optB86b-vdW predicts that monoclinic CsGaSe2 (C2/c) (remark: doubtful: it includes the strain energy of another functional's geometry) has a formation energy of -1.00 eV atom⁻¹.

DFT-LDA predicts that hexagonal NiAu2Sn2 (P-6m2) (remark: doubtful: it includes the strain energy of another functional's geometry) has a formation energy of -0.15 eV atom⁻¹.

PBEsol+D3(BJ) gives rhombohedral LiKO (R3m) (remark: doubtful: it includes the strain energy of another functional's geometry) a formation energy of -1.45 eV atom⁻¹.

HSE06 hybrid DFT gives tetragonal La2Sc2Sn2N (I4/mmm) a formation energy of -1.24 eV atom⁻¹.

HSE06 hybrid DFT predicts that hexagonal MgCu6In (P-6m2) has a formation energy of -0.06 eV atom⁻¹.

DFT-LDA predicts that trigonal Sn2PtSe6 (P-31m) has a formation energy of -0.39 eV atom⁻¹.

DFT (PBEsol) gives monoclinic BaScAuTe3 (P21/m) a formation energy of -1.14 eV atom⁻¹.

SevenNet-l3i5 (machine-learned potential) predicts that KAg2CuO2 (I4/mmm) has a formation energy of -0.44 eV atom⁻¹.

DFT (PBEsol) gives tetragonal Mg2CdZnO4 (I-42m) a formation energy of -1.93 eV atom⁻¹.

SevenNet-0+D3(BJ) (machine-learned potential) predicts that monoclinic Ca2GaSbO6 (C2/m) has a formation energy of -2.39 eV atom⁻¹.

r²SCAN+D3(BJ)-ATM predicts that rhombohedral Ca2Ga4SO7 (R3m) has a formation energy of -2.19 eV atom⁻¹.

HSE06 hybrid DFT predicts that hexagonal NaIF2 (P63/mmc) has a formation energy of -1.81 eV atom⁻¹.

DFT-LDA gives tetragonal Cu2CdGeS4 (I-42m) (remark: doubtful: it includes the strain energy of another functional's geometry) a formation energy of -0.53 eV atom⁻¹.

PET-OMAD-S (machine-learned potential) predicts that Ru7Rh (P-6m2) has a formation energy of 0.00 eV atom⁻¹.

DFT-LDA gives orthorhombic ZrTiSi2O8 (C222) (remark: doubtful: it includes the strain energy of another functional's geometry) a formation energy of -3.25 eV atom⁻¹.

rMS-RPBEl predicts that Y3Cu (P4/mmm) has a formation energy of -0.08 eV atom⁻¹.

r2SCAN meta-GGA predicts that tetragonal Cs2PbCl2Br2 (I4/mmm) has a formation energy of -1.85 eV atom⁻¹.

r2SCAN meta-GGA predicts that rhombohedral SrMgO2 (R-3m) has a formation energy of -2.76 eV atom⁻¹.

r²SCAN+D3(BJ)-ATM+SOC gives In5AlP4Sb2 (P3m1) a formation energy of -0.28 eV atom⁻¹.

r2SCAN meta-GGA predicts that YScNb2Ge2 (P4mm) has a formation energy of -0.72 eV atom⁻¹.

GAM predicts that orthorhombic La2CuAuZn4Ge2 (Amm2) has a formation energy of -0.24 eV atom⁻¹.

PET-OMat-S (machine-learned potential) predicts that cubic CaIn3 (Pm-3m) has a formation energy of -0.34 eV atom⁻¹.

r2SCAN meta-GGA predicts that trigonal Ge2SSe2Te (P3m1) (remark: doubtful: it includes the strain energy of another functional's geometry) has a formation energy of -0.07 eV atom⁻¹.

r²SCAN+rVV10 predicts that hexagonal Pd5In (P-62m) has a formation energy of -0.35 eV atom⁻¹.